Computed values

o-Hf0.75Zr0.25O2 (Pca2₁, polar), zero stress, single Hf24Zr8O64 SQS, single domain, axis 1 ∥ long axis, axis 3 ∥ P (fluorite reference) / HSE06 (remark: not checked against measurements) / piezoelectric coefficient e33: -1.32 C/m2 / piezoelectric coefficient e31: -1.87 C/m2 / piezoelectric coefficient e32: -1.49 C/m2 / piezoelectric coefficient e15: -0.31 C/m2 / piezoelectric coefficient e24: 0.57 C/m2
wz-GaN:Sr,Sn with 4.17% Sr and 4.17% Sn as percentages of all cation sites, single-domain, fully relaxed Ga44Sr2Sn2N48 supercell, one special quasi-random structure / LDA (remark: not checked against measurements) / piezoelectric coefficient e33: 0.86 C/m2 / piezoelectric coefficient e31: -0.46 C/m2 / piezoelectric coefficient e15: -0.35 C/m2 / e31,f: -0.71 C/m2
La,Cl-codoped polar orthorhombic ZrO2 (Pca2₁) with La on 3.12% of cation sites and Cl on 1.56% of anion sites, zero stress, single Zr31LaO63Cl SQS, single domain, axis 1 ∥ long axis, axis 3 ∥ P (fluorite reference) / HSE06 (remark: not checked against measurements) / piezoelectric coefficient e33: -1.46 C/m2 / piezoelectric coefficient e31: -2.26 C/m2 / piezoelectric coefficient e32: -1.85 C/m2 / piezoelectric coefficient e15: -0.39 C/m2 / piezoelectric coefficient e24: 0.57 C/m2
wurtzite GaN in which Mg replaces 12.5% of the cations and 4.17% of the N sites are left vacant for charge compensation, single-domain, fully relaxed Ga42Mg6N46 supercell, one special quasi-random structure / LDA (remark: not checked against measurements; the gap is narrow, which makes responses unsure) / piezoelectric coefficient e33: 1.05 C/m2 / piezoelectric coefficient e31: -0.52 C/m2 / piezoelectric coefficient e15: -0.36 C/m2 / e31,f: -0.83 C/m2
polar Pca2₁ phase of Hf0.5Zr0.5O2 with 12.5 cat.% Ga and compensating vacancies on 3.12% of O sites, zero stress, single Hf14Zr14Ga4O62 SQS, single domain, axis 1 ∥ long axis, axis 3 ∥ P (fluorite reference) / r²SCAN (remark: not checked against measurements; the polar phase is strongly distorted) / piezoelectric coefficient e33: -1.33 C/m2 / piezoelectric coefficient e31: -1.67 C/m2 / piezoelectric coefficient e32: -1.55 C/m2 / piezoelectric coefficient e15: -0.18 C/m2 / piezoelectric coefficient e24: 0.56 C/m2
polar orthorhombic ZrO2 whose cation sites are 6.25% La and 3.12% Ti, with 1.56% of the O sites vacant to compensate, zero stress, single Zr29La2TiO63 SQS, single domain, axis 1 ∥ long axis, axis 3 ∥ P (fluorite reference) / r²SCAN (remark: not checked against measurements) / piezoelectric coefficient e33: -1.73 C/m2 / piezoelectric coefficient e31: -2.36 C/m2 / piezoelectric coefficient e32: -2.13 C/m2 / piezoelectric coefficient e15: -0.41 C/m2 / piezoelectric coefficient e24: 0.65 C/m2
wurtzite Al0.67Sc0.33N with Y on 8.33% of the cation sites, (0001) film at 0% biaxial strain, one quasi-random Al28Sc16Y4N48 cell, single domain / PBEsol (remark: not checked against measurements) / piezoelectric coefficient e33: 2.80 C/m2 / piezoelectric coefficient e31: -0.77 C/m2 / piezoelectric coefficient e15: -0.27 C/m2 / e31,f: -2.90 C/m2
wurtzite Al0.83Sc0.17N with La on 2.08% of the cation sites, stress-free, one quasi-random Al39Sc8LaN48 cell, single domain / r²SCAN+rVV10 (remark: not checked against measurements) / piezoelectric coefficient e33: 1.96 C/m2 / piezoelectric coefficient e31: -0.66 C/m2 / piezoelectric coefficient e15: -0.36 C/m2 / e31,f: -1.53 C/m2
polar orthorhombic (Pca21) HfO2 with Zr on 25% of the cation sites, stress-free, one quasi-random Hf24Zr8O64 cell, single domain, axis 1 the long one and 3 along the polarization as counted from fluorite / r²SCAN (remark: not checked against measurements) / piezoelectric coefficient e33: -1.32 C/m2 / piezoelectric coefficient e31: -1.84 C/m2 / piezoelectric coefficient e32: -1.55 C/m2 / piezoelectric coefficient e15: -0.29 C/m2 / piezoelectric coefficient e24: 0.66 C/m2
polar orthorhombic (Pca21) ZrO2 with Sr on 3.12% of the cation sites and compensating vacancies on 1.56% of the O sites, (001) film at 0% biaxial strain, one quasi-random Zr31SrO63 cell, single domain, axis 1 the long one and 3 along the polarization as counted from fluorite / LDA (remark: not checked against measurements) / piezoelectric coefficient e33: -1.75 C/m2 / piezoelectric coefficient e31: -1.00 C/m2 / piezoelectric coefficient e32: -1.81 C/m2 / piezoelectric coefficient e15: -0.15 C/m2 / piezoelectric coefficient e24: 0.71 C/m2
polar Pca2₁ phase of ZrO2 with 12.5 cat.% Y and compensating vacancies on 3.12% of O sites, zero stress, single Zr28Y4O62 SQS, single domain, axis 1 ∥ long axis, axis 3 ∥ P (fluorite reference) / r²SCAN (remark: not checked against measurements; a more distorted form of the stress-free polar phase is lower) / piezoelectric coefficient e33: -0.84 C/m2 / piezoelectric coefficient e31: -0.59 C/m2 / piezoelectric coefficient e32: -1.20 C/m2 / piezoelectric coefficient e15: -0.02 C/m2 / piezoelectric coefficient e24: 0.76 C/m2
polar o-phase of Hf0.5Zr0.5O2 (space group Pca2_1) doped with Nb at 12.5% of cation sites and charge-balanced by vacancies on 3.12% of cation sites, zero stress, single Zr14Hf13Nb4O64 SQS, single domain, axis 1 ∥ long axis, axis 3 ∥ P (fluorite reference) / r²SCAN (remark: not checked against measurements) / piezoelectric coefficient e33: -1.74 C/m2 / piezoelectric coefficient e31: -3.17 C/m2 / piezoelectric coefficient e32: -2.40 C/m2 / piezoelectric coefficient e15: -0.43 C/m2 / piezoelectric coefficient e24: 0.49 C/m2
lanthanum-doped wurtzite AlN (16.7% of cation sites) with dopants only in alternate basal planes, unstrained single-domain Al40La8N48 supercell / HSE06 (remark: not checked against measurements) / piezoelectric coefficient e33: 1.13 C/m2 / piezoelectric coefficient e31: -0.47 C/m2 / piezoelectric coefficient e15: -0.54 C/m2 / e31,f: -0.84 C/m2
wz-ZnO:Li,In with 8.33% Li and 8.33% In as percentages of all cation sites, single-domain, fully relaxed Zn40Li4In4O48 supercell, one special quasi-random structure / LDA (remark: not checked against measurements; the gap is narrow, which makes responses unsure) / piezoelectric coefficient e33: 1.29 C/m2 / piezoelectric coefficient e31: -0.77 C/m2 / piezoelectric coefficient e15: -0.54 C/m2 / e31,f: -1.51 C/m2
wurtzite GaN with Mg on 4.17% of the cation sites and Ge on 4.17% of the cation sites, stress-free, one quasi-random Ga44Mg2Ge2N48 cell, single domain / HSE06 (remark: not checked against measurements) / piezoelectric coefficient e33: 0.79 C/m2 / piezoelectric coefficient e31: -0.42 C/m2 / piezoelectric coefficient e15: -0.30 C/m2 / e31,f: -0.62 C/m2
polar orthorhombic (Pca21) Hf0.5Zr0.5O2, (011) film at -1% biaxial strain, one quasi-random Hf16Zr16O64 cell, single domain, axis 1 the long one and 3 along the polarization as counted from fluorite / PBEsol (remark: not checked against measurements) / piezoelectric coefficient e33: -1.44 C/m2 / piezoelectric coefficient e31: -1.20 C/m2 / piezoelectric coefficient e32: -1.47 C/m2 / piezoelectric coefficient e15: -0.14 C/m2 / piezoelectric coefficient e24: 0.80 C/m2
wurtzite Ga0.75Sc0.25N with B on 8.33% of the cation sites, stress-free, one quasi-random Ga32Sc12B4N48 cell, single domain / r²SCAN+rVV10 (remark: not checked against measurements) / piezoelectric coefficient e33: 1.57 C/m2 / piezoelectric coefficient e31: -0.43 C/m2 / piezoelectric coefficient e15: -0.27 C/m2 / e31,f: -1.10 C/m2
wurtzite Al0.75Sc0.25N with Si on 6.25% of the cation sites and compensating vacancies on 2.08% of the cation sites, (0001) film at -1% biaxial strain, one quasi-random Al32Sc12Si3N48 cell, single domain / r²SCAN+rVV10 (remark: not checked against measurements) / piezoelectric coefficient e33: 1.96 C/m2 / piezoelectric coefficient e31: -0.64 C/m2 / piezoelectric coefficient e15: -0.36 C/m2 / e31,f: -1.53 C/m2
polar Pca2₁ phase of Hf0.5Zr0.5O2 with 6.25 cat.% Gd and compensating vacancies on 1.56% of O sites, ε_biax = -2%, (111) film, one Hf15Zr15Gd2O63 SQS, monodomain, axes: 1 long, 3 along P (P = 0 in fluorite) / r²SCAN (remark: not checked against measurements) / piezoelectric coefficient e33: -1.63 C/m2 / piezoelectric coefficient e31: -1.07 C/m2 / piezoelectric coefficient e32: -1.65 C/m2 / piezoelectric coefficient e15: -0.15 C/m2 / piezoelectric coefficient e24: 0.74 C/m2
wz-GaN:Be,Ti with 8.33% Be and 8.33% Ti as percentages of all cation sites, single-domain, fully relaxed Ga40Be4Ti4N48 supercell, one special quasi-random structure / r²SCAN+rVV10 (remark: not checked against measurements) / piezoelectric coefficient e33: 0.78 C/m2 / piezoelectric coefficient e31: -0.35 C/m2 / piezoelectric coefficient e15: -0.22 C/m2 / e31,f: -0.57 C/m2
o-HfO2 (Pca2₁, polar), ε_biax = +1%, (101) film, monodomain, axes: 1 long, 3 along P (P = 0 in fluorite) / r²SCAN+rVV10 (remark: not checked against measurements) / piezoelectric coefficient e33: -1.36 C/m2 / piezoelectric coefficient e31: -1.78 C/m2 / piezoelectric coefficient e32: -1.39 C/m2 / piezoelectric coefficient e15: -0.26 C/m2 / piezoelectric coefficient e24: 0.65 C/m2
wurtzite ZnO doped with Ge (4.17% of cation sites), charge-compensated by cation vacancies (4.17% of cation sites), single-domain, fully relaxed Zn44Ge2O48 supercell, one special quasi-random structure / LDA (remark: not checked against measurements) / piezoelectric coefficient e33: 1.29 C/m2 / piezoelectric coefficient e31: -0.69 C/m2 / piezoelectric coefficient e15: -0.49 C/m2 / e31,f: -1.33 C/m2
Be,O-codoped wurtzite Al0.75Sc0.25N with 2.08% of the cation sites occupied by Be and 2.08% of the anion sites by O, single-domain, fully relaxed Al35Sc12BeN47O supercell, one special quasi-random structure / LDA (remark: not checked against measurements) / piezoelectric coefficient e33: 2.52 C/m2 / piezoelectric coefficient e31: -0.76 C/m2 / piezoelectric coefficient e15: -0.27 C/m2 / e31,f: -2.27 C/m2
wz-AlN:Ga,Lu with 8.33% Ga and 8.33% Lu as percentages of all cation sites, single-domain, fully relaxed Al40Ga4Lu4N48 supercell, one special quasi-random structure / LDA (remark: not checked against measurements) / piezoelectric coefficient e33: 1.67 C/m2 / piezoelectric coefficient e31: -0.64 C/m2 / piezoelectric coefficient e15: -0.36 C/m2 / e31,f: -1.25 C/m2
polar orthorhombic (Pca2_1) HfO2, Sn on 6.25% of cation sites, uncompensated O vacancies on 3.12% of O sites, zero stress, single Hf30Sn2O62 SQS, single domain, axis 1 ∥ long axis, axis 3 ∥ P (fluorite reference) / HSE06 (remark: not checked against measurements) / piezoelectric coefficient e33: -1.16 C/m2 / piezoelectric coefficient e31: -1.97 C/m2 / piezoelectric coefficient e32: -1.55 C/m2 / piezoelectric coefficient e15: -0.42 C/m2 / piezoelectric coefficient e24: 0.45 C/m2
wurtzite Ga0.75Sc0.25N with La on 4.17% of the cation sites, stress-free, one quasi-random Ga34Sc12La2N48 cell, single domain / LDA (remark: not checked against measurements) / piezoelectric coefficient e33: 1.76 C/m2 / piezoelectric coefficient e31: -0.57 C/m2 / piezoelectric coefficient e15: -0.35 C/m2 / e31,f: -1.44 C/m2
wurtzite ZnO alloyed with Mg at 8.33% of the cation sites, single-domain, fully relaxed Zn44Mg4O48 supercell, one special quasi-random structure / r²SCAN (remark: not checked against measurements) / piezoelectric coefficient e33: 1.29 C/m2 / piezoelectric coefficient e31: -0.64 C/m2 / piezoelectric coefficient e15: -0.49 C/m2 / e31,f: -1.30 C/m2
wurtzite AlN alloyed with B at 8.33% of the cation sites, single-domain, fully relaxed Al44B4N48 supercell, one special quasi-random structure / PBEsol (remark: not checked against measurements) / piezoelectric coefficient e33: 1.51 C/m2 / piezoelectric coefficient e31: -0.60 C/m2 / piezoelectric coefficient e15: -0.29 C/m2 / e31,f: -1.06 C/m2
wurtzite AlN alloyed with Gd at 33.3% of the cation sites, single-domain, fully relaxed Al32Gd16N48 supercell, one special quasi-random structure / HSE06 (remark: not checked against measurements) / piezoelectric coefficient e33: 1.82 C/m2 / piezoelectric coefficient e31: -0.78 C/m2 / piezoelectric coefficient e15: -0.43 C/m2 / e31,f: -1.69 C/m2
wurtzite AlN alloyed with Sc at 45.8% of the cation sites, single-domain, fully relaxed Al26Sc22N48 supercell, one special quasi-random structure / r²SCAN (remark: functionals disagree widely) / piezoelectric coefficient e33: 3.12 C/m2
polar Pca2₁ phase of ZrO2 with 12.5 cat.% Y and compensating vacancies on 3.12% of O sites, ε_biax = 0%, (111) film, one Zr28Y4O62 SQS, monodomain, axes: 1 long, 3 along P (P = 0 in fluorite) / LDA (remark: not checked against measurements; a more distorted form of the stress-free polar phase is lower) / piezoelectric coefficient e33: -0.79 C/m2 / piezoelectric coefficient e31: 1.50 C/m2 / piezoelectric coefficient e32: -1.00 C/m2 / piezoelectric coefficient e15: 0.18 C/m2 / piezoelectric coefficient e24: 0.94 C/m2
wz-AlN:Ca,Ti with 12.5% Ca and 12.5% Ti as percentages of all cation sites, single-domain, fully relaxed Al36Ca6Ti6N48 supercell, one special quasi-random structure / PBEsol (remark: not checked against measurements) / piezoelectric coefficient e33: 1.79 C/m2 / piezoelectric coefficient e31: -0.57 C/m2 / piezoelectric coefficient e15: -0.31 C/m2 / e31,f: -1.41 C/m2